Calculated properties

According to HSE06, GaInSeS [R3m] has a calculated band gap of 1.71 eV.
According to r²SCAN, CrInMnS4 [Imma] has a calculated band gap of 1.44 eV.
At the r2SCAN+rVV10 level, the (100) surface of Rb2ZnSiO4 [I-4] shows an ionization energy of 4.16 eV.
According to r2SCAN+rVV10, a (010) slab of Ge2SeS3 [P2/c] has a depth of the valence band maximum below the vacuum level in semilocal DFT of 5.61 eV and a semilocal EA of 4.64 eV.
According to r²SCAN, TiMn3N4 [I-42m] has a cell volume per atom of 11.4 Å³/atom.
At the r2SCAN+rVV10 level, CsHf4Ti2Si10Te2 [Pmm2] shows a heat of formation of -0.68 eV/atom.
According to r2SCAN+rVV10, Mg10Cd4SnTe16 [Pma2] has a bulk modulus of 35 GPa.
At the r²SCAN level, a (101) slab of ZnRh2Fe [I4/mmm] shows a surface energy per unit area of 2.32 J/m².
According to r²SCAN, Cu3Er3Sb4 [I-43d] has a cell volume per atom of 21.4 Å³/atom.
According to r2SCAN+rVV10, Mo12TiZr5O47Se [P1] has a bulk modulus of 30 GPa.
At the r²SCAN level, Fe4YP2 [P42/mnm] shows a theoretical density of 6.40 g cm⁻³, an energy above the lowest-energy combination of other phases of 41 meV/atom, a cohesive energy of 4.87 eV/atom and a total density of states (TDOS) at EF of 0.49 per eV per atom.
At the r2SCANh level, Be15Mg15Tl2S32 [P2] (no spin) shows a cell volume per atom of 18.8 Å³/atom.
According to r²SCAN, Al3Cu2RbO6 [R-3m] has a bulk modulus of 164 GPa.
At the the study of doping limits (r2SCAN, against HSE06's band edges) level, InScS2 [P63/mmc] shows an E_pin(p-type) − E_VBM of -0.09 eV and an n-type doping limit (E_CBM − EF) of 0.63 eV.
According to r2SCAN+rVV10, a (001) slab of MoBi22YAs8Te24 [Cm] has a surface energy per unit area of 0.28 J/m².
According to r²SCAN, TiSi2O6 [Pbca] has a heat of formation of -3.10 eV/atom.
At the r²SCAN level, In5CrTi [Cmmm] shows a shear modulus G of 33 GPa and an elastic modulus (E) of 85 GPa.
According to r²SCAN, the (11-2) surface of NiCu3Ga [Cm] (no spin) has a surface energy per unit area of 1.43 J/m².
At the a learned potential (on structures that it relaxed and DFT didn't) level, GaFeLa2O6 [P21/c] (ion: O, by: vacancy, directions: 1) shows a ML-potential V_O hopping barrier E_mig for the easiest percolating pathway of 0.44 eV.
According to r2SCAN+rVV10, Bi2Sr7S10 [C2] has a calculated band gap of 1.15 eV.
At the RPBE level, a (100) slab of BiPbRh [Fmmm] shows an E_ads of CO (RPBE) of -0.85 eV.
According to the study of a defect (r2SCAN, against HSE06's band edges), C on the N site in HfNH [Pnma] has a defect formation energy at mid-gap under the most favorable growth conditions of 1.22 eV.
According to r²SCAN, MgTlI3 [Pnma] has a bulk modulus of 17 GPa.
According to r2SCAN+rVV10, Sn7Ba6S20 [C2/c] (remark: with most of the surface rearranged) has an elongation ratio of the Wulff shape of 1.18, a flatness of the crystal's equilibrium form of 1.02, a fraction of the Wulff shape covered by the predominant {hkl} family of 20 %, a ⟨γ⟩_Wulff of 0.54 J/m², a formation energy E_f of 5 nm NPs of -1.160 eV/atom and a sphericity of the equilibrium crystal shape of 0.94.